Calculated properties

When Co4NiSi10 (space group Immm) (-0.8% biaxial strain in the (001) plane) is calculated with r2SCAN meta-GGA, the electronic density of states near the Fermi level (within about 0.4 eV) is 0.268 states/eV per atom, the energy relative to the unstrained structure is 1.748 meV per atom and the mean in-plane normal stress in the tension-positive convention is -2.896 GPa. When orthorhombic GeZr (space group Cmcm, orthorhombic) is calculated with DFT (PBEsol), the electronic density of states near the Fermi level (within about 0.4 eV) is 0.415 states/eV per atom. When trigonal CN2Ta6 (space group P-31m, trigonal) (P-31m ordering, 67% unlike pairs) is calculated with DFT (PBE), the electronic density of states near the Fermi level (within about 0.4 eV) is 0.326 states/eV per atom and the E − E(P312 ordering) is 17.64 meV per atom. We ran DFT-LDA on monoclinic C3NbTa2 (space group C2/m, monoclinic) and found that its electronic density of states near the Fermi level (within about 0.4 eV) is 0.320 states/eV per atom. We ran r2SCAN meta-GGA on orthorhombic HfO3Se5Ti3 (space group Pmm2, orthorhombic) (at 6 GPa) and found that its electronic density of states near the Fermi level (within about 0.4 eV) is 0.194 states/eV per atom. We ran DFT (PBEsol) on monoclinic GeNi8Si3 (space group Pm, monoclinic) and found that its electronic density of states near the Fermi level (within about 0.4 eV) is 0.427 states/eV per atom. We ran DFT (PBEsol) on orthorhombic LiNiO2 (space group Fddd, orthorhombic) and found that its electronic density of states near the Fermi level (within about 0.4 eV) is 0.415 states/eV per atom. When monoclinic HfS4Sn (space group C2/m, monoclinic) (lattice parameters set to TiSnS4 values) is calculated with PBE+D3(BJ), the electronic density of states near the Fermi level (within about 0.4 eV) is 0.098 states/eV per atom. We ran DFT-LDA on trigonal Cd2O6SnZn3 (space group P3m1, trigonal) and found that its electronic density of states near the Fermi level (within about 0.4 eV) is 0.076 states/eV per atom. When BaSrPt10 (space group P6/mmm) is calculated with DFT (PBE), the electronic density of states near the Fermi level (within about 0.4 eV) is 0.744 states/eV per atom. We ran DFT-LDA on trigonal Al10NbW (space group P312, trigonal) (under biaxial strain of -0.75% in the (0001) plane) (remark: doubtful) and found that its electronic density of states near the Fermi level (within about 0.4 eV) is 0.301 states/eV per atom. We ran r2SCAN meta-GGA on orthorhombic NbO8Ru3 (space group Cmmm, orthorhombic) (at 2 GPa) and found that its electronic density of states near the Fermi level (within about 0.4 eV) is 0.493 states/eV per atom. We ran LDA (VWN) on monoclinic Mo2Te8VW (space group Pm, monoclinic) and found that its electronic density of states near the Fermi level (within about 0.4 eV) is 0.367 states/eV per atom. We ran r2SCAN meta-GGA on trigonal AlB2N3 (space group P3m1, trigonal) (remark: doubtful) and found that its electronic density of states near the Fermi level (within about 0.4 eV) is 0.169 states/eV per atom. We ran PBE+D3(BJ) on trigonal S3Se2Te3V4 (space group P3m1, trigonal) (lattice parameters set to Mo4S3Se2Te3 values) and found that its electronic density of states near the Fermi level (within about 0.4 eV) is 0.608 states/eV per atom, its spin polarization P close to the Fermi level is -25.59 % and its maximum local spin moment is 0.878 μB. We ran LDA (VWN) on trigonal Re2S3Se (space group P-3m1, trigonal) and found that its electronic density of states near the Fermi level (within about 0.4 eV) is 0.844 states/eV per atom. When rhombohedral C7Ta6Zr (space group R-3m, rhombohedral) is calculated with DFT-LDA, the electronic density of states near the Fermi level (within about 0.4 eV) is 0.298 states/eV per atom. We ran DFT (PBEsol) on orthorhombic Ge4HfSi4Ti2Zr (space group C222, orthorhombic) and found that its electronic density of states near the Fermi level (within about 0.4 eV) is 0.350 states/eV per atom. When trigonal N2NbTa (space group P321, trigonal) is calculated with r2SCAN meta-GGA, the electronic density of states near the Fermi level (within about 0.4 eV) is 0.102 states/eV per atom. We ran GFN1-xTB (tight binding) on orthorhombic MoNb2ReS8 (space group Pmm2, orthorhombic) (ε_[100] = +0.8%, uniaxial) and found that its electronic density of states near the Fermi level (within about 0.4 eV) is 0.361 states/eV per atom, its energy relative to the unstrained structure is 0.445 meV per atom and its uniaxial tensile stress (negative in compression) is 0.976 GPa. When orthorhombic MoSe8Ta3 (space group Immm, orthorhombic) (at 20 GPa) is calculated with DFT (PBEsol), the electronic density of states near the Fermi level (within about 0.4 eV) is 0.547 states/eV per atom. We ran DFT-LDA on tetragonal EuSn3 (space group P4/mmm, tetragonal) and found that its electronic density of states near the Fermi level (within about 0.4 eV) is 0.437 states/eV per atom and its maximum local spin moment is 7.025 μB. When Pd5In3 (space group Pbam) (-0.5% biaxial strain in the (010) plane) is calculated with DFT (PBE), the electronic density of states near the Fermi level (within about 0.4 eV) is 0.342 states/eV per atom, the energy relative to the unstrained structure is 0.482 meV per atom and the mean in-plane normal stress in the tension-positive convention is -0.979 GPa. When orthorhombic NaNiO2 (space group Cmcm, orthorhombic) (ferromagnetic order) is calculated with DFT (PBEsol) (remark: doubtful: the average over energy may be far from the value at the Fermi level itself, and can even change the other way), the electronic density of states near the Fermi level (within about 0.4 eV) is 0.353 states/eV per atom.